First-principles data

intermetallic NbZnAl2 (space group I4/mmm); linear response in r2SCAN; total EPC strength: 0.16
SrSn2 (space group Imma); linear response in PBEsol; total EPC strength: 0.75
intermetallic PtCuBe2 (space group Fm-3m); linear response in PBEsol; total EPC strength: 0.50
intermetallic MgPtAl2 (space group Cmcm); linear response in PBEsol; total EPC strength: 0.33
ScTiBe2Ge2 (space group P63/mmc); linear response in PBEsol; total EPC strength: 0.31
Sr2Ir5B4 (strontium iridium boride) (space group Fmmm); linear response in r2SCAN; total EPC strength: 0.71
Th3Si4 (space group P-4m2); linear response in PBEsol; total EPC strength: 0.56
NaPdH3 (space group Pm-3m); linear response in r2SCAN; total EPC strength: 0.33
TiNb3Hg (space group I4mm); linear response in PBEsol; total EPC strength: 0.98
intermetallic NaSrAg4 (space group F-43m); linear response in PBEsol; total EPC strength: 0.26
LaIr2Si2 (lanthanum iridium silicide) (space group I4/mmm); linear response in PBEsol; total EPC strength: 0.35
intermetallic YCu3Ga2 (space group Cmmm); linear response in PBEsol; total EPC strength: 0.36
intermetallic La3PdPt2Sn3 (space group P-62m); linear response in PBEsol; total EPC strength: 0.24
intermetallic CaHgPb (space group P63mc); linear response in PBEsol; total EPC strength: 0.33
intermetallic LiCePd6 (space group Fm-3m); linear response in PBEsol; total EPC strength: 0.21
Zr3AlH (space group Pm-3m); linear response in PBEsol; total EPC strength: 0.55
ZrTiN (space group Cmmm); linear response in PBEsol; total EPC strength: 0.41
TaMoN (space group P4/nmm); linear response in PBEsol; total EPC strength: 0.38
NbSiAs (space group P4/nmm); linear response in PBEsol; total EPC strength: 0.17
Li4CuAs2 (lithium copper arsenide) (space group R3m); linear response in PBEsol; total EPC strength: 0.27
SrAsH (space group Cmcm); linear response in PBEsol; total EPC strength: 0.74
phi-AgIn2 (space group I4/mcm); linear response in PBEsol; total EPC strength: 0.61
1T-Ta2CS2 (space group P-3m1); linear response in PBEsol; total EPC strength: 0.49
WC-type ruthenium monoboride; linear response in PBEsol; total EPC strength: 0.22